LDA gives Ga-substituted Pbca Hf0.5Zr0.5O2 (antipolar orthorhombic), Ga/(all cations) = 6.25%, compensating O vacancy site fraction = 1.56% (zero external stress, random alloy modelled by one Hf15Zr15Ga2O63 SQS) (remark: not checked against measurements) an energy difference from the polar Pca2_1 phase, E − E(Pca2_1) of -3.8 meV per formula unit. LDA predicts that Bi-substituted Pbca ZrO2 (antipolar orthorhombic), Bi/(all cations) = 12.5%, compensating O vacancy site fraction = 3.12% (zero external stress, random alloy modelled by one Zr28Bi4O62 SQS) (remark: not checked against measurements) has an energy difference from the polar Pca2_1 phase, E − E(Pca2_1) of -3.6 meV per formula unit. LDA gives O-deficient, Pb-doped monoclinic ZrO2 (P21/c), 6.25% of cation sites holding Pb and 3.12% of O sites empty for charge neutrality (zero external stress, random alloy modelled by one Zr30Pb2O62 SQS) (remark: not checked against measurements) an energy difference from the polar Pca2_1 phase, E − E(Pca2_1) of -5.6 meV per formula unit. LDA gives monoclinic (P21/c) HfO2 with Y on 6.25% of the cation sites, Ti on 3.12% of the cation sites and compensating vacancies on 1.56% of the O sites (stress-free, one quasi-random Hf29Y2TiO63 cell) (remark: not checked against measurements) an energy difference from the polar Pca2_1 phase, E − E(Pca2_1) of -44.5 meV per formula unit. HSE06 on r²SCAN+rVV10 geometries predicts that gadolinium–scandium co-doped tetragonal HfO2 (P42/nmc), on 3.12% and 3.12% of cation sites respectively, with 1.56% of O sites vacant as compensation (zero external stress, random alloy modelled by one Hf30GdScO63 SQS) (remark: the same calculation in r2SCAN+rVV10 missed its lab check; the tetragonal cell is distorted, and is tetragonal only on average) has an energy difference from the polar Pca2_1 phase, E − E(Pca2_1) of 33.6 meV per formula unit. r2SCAN gives HfO2 (Pbcn, SG 60) with lanthanum at 6.25% of cation sites, charge neutrality being kept by oxygen vacancies at 1.56% of oxygen sites (zero external stress, random alloy modelled by one Hf30La2O63 SQS) (remark: not checked against measurements) an energy difference from the polar Pca2_1 phase, E − E(Pca2_1) of 36.4 meV per formula unit. r2SCAN predicts that gadolinium–cerium co-doped tetragonal HfO2 (P42/nmc), on 6.25% and 3.12% of cation sites respectively, with 1.56% of O sites vacant as compensation (zero external stress, random alloy modelled by one Hf29Gd2CeO63 SQS) (remark: the same calculation in r2SCAN+rVV10 missed its lab check; the tetragonal cell has distorted in this method) has an energy difference from the polar Pca2_1 phase, E − E(Pca2_1) of 33.3 meV per formula unit. r²SCAN+rVV10 predicts that tetragonal HfO2:Ga,Ta (P42/nmc, 12.5% Ga and 12.5% Ta relative to all cations) (zero external stress, random alloy modelled by one Hf24Ga4Ta4O64 SQS) (remark: this method missed its lab check; the tetragonal cell is distorted, and is tetragonal only on average) has an energy difference from the polar Pca2_1 phase, E − E(Pca2_1) of 1.4 meV per formula unit. PBEsol predicts that P21/c ZrO2 co-doped with 3.12% Al and 3.12% Sc on the cation sublattice, charge-compensated by vacancies on 1.56% of O sites (zero external stress, random alloy modelled by one Zr30AlScO63 SQS) (remark: not checked against measurements) has an energy difference from the polar Pca2_1 phase, E − E(Pca2_1) of -50.9 meV per formula unit. LDA predicts that Y/Sc co-doped HfO2 (3.12/3.12 cat.%, antipolar o-phase, Pbca) with 1.56% of its O sites vacant for charge balance (zero external stress, random alloy modelled by one Hf30YScO63 SQS) (remark: not checked against measurements) has an energy difference from the polar Pca2_1 phase, E − E(Pca2_1) of -14.1 meV per formula unit. LDA predicts that aluminum–silicon co-doped tetragonal Hf0.5Zr0.5O2 (P42/nmc), on 12.5% and 6.25% of cation sites respectively, with 3.12% of O sites vacant as compensation (zero external stress, random alloy modelled by one Hf13Zr13Al4Si2O62 SQS) (remark: the same calculation in r2SCAN+rVV10 missed its lab check; the polar phase is strongly distorted; the tetragonal cell is distorted, and is tetragonal only on average) has an energy difference from the polar Pca2_1 phase, E − E(Pca2_1) of -98.3 meV per formula unit. LDA gives ZrO2:In,Nb (3.12 and 3.12 cat%, respectively) in the monoclinic P21/c phase (zero external stress, random alloy modelled by one Zr30InNbO64 SQS) (remark: not checked against measurements) an energy difference from the polar Pca2_1 phase, E − E(Pca2_1) of -36.8 meV per formula unit. PBEsol gives Be-substituted Pbca HfO2 (antipolar orthorhombic), Be/(all cations) = 9.38%, compensating O vacancy site fraction = 4.69% (zero external stress, random alloy modelled by one Hf29Be3O61 SQS) (remark: not checked against measurements; the polar phase is strongly distorted; a more distorted form of the stress-free polar phase is lower) an energy difference from the polar Pca2_1 phase, E − E(Pca2_1) of -10.1 meV per formula unit. r2SCAN gives tetragonal HfO2:Al,Ta (P42/nmc, 6.25% Al and 6.25% Ta relative to all cations) (zero external stress, random alloy modelled by one Hf28Al2Ta2O64 SQS) (remark: the same calculation in r2SCAN+rVV10 missed its lab check; the tetragonal cell is distorted, and is tetragonal only on average) an energy difference from the polar Pca2_1 phase, E − E(Pca2_1) of 18.8 meV per formula unit. r²SCAN+rVV10 gives Ge-doped antipolar orthorhombic Pbca ZrO2 with 6.25% of the cation sites occupied by Ge (zero external stress, random alloy modelled by one Zr30Ge2O64 SQS) (remark: not checked against measurements) an energy difference from the polar Pca2_1 phase, E − E(Pca2_1) of 13.5 meV per formula unit. LDA gives tetragonal HfO2:Lu,Ta (P42/nmc, 3.12% Lu and 3.12% Ta relative to all cations) (zero external stress, random alloy modelled by one Hf30LuTaO64 SQS) (remark: the same calculation in r2SCAN+rVV10 missed its lab check) an energy difference from the polar Pca2_1 phase, E − E(Pca2_1) of 64.1 meV per formula unit.